crystal, space group, case, method, result
ordered W0.25Mo0.75S2, "Pmm2, No. 25", +2% biaxial strain in the (010) plane, r²SCAN+D3(BJ), longest W–neighbour distance in the first coordination sphere 2.418 Å; strain component in the direction normal to (010) -0.712 %
ordered W0.5Mo0.5N, "Pmm2, No. 25", -, GGA-PBEsol, longest W–neighbour distance in the first coordination sphere 2.179 Å
ordered W0.75Mo0.25Se2, "Pmm2, No. 25", +2.4% uniaxial strain along [010], PBE+D3(BJ), longest W–neighbour distance in the first coordination sphere 2.536 Å; ⟨ε⊥⟩ -0.104 %
Mo2 Re1 Se8 W1, "Pmm2, No. 25", -, PBE+D3(BJ), longest W–neighbour distance in the first coordination sphere 2.529 Å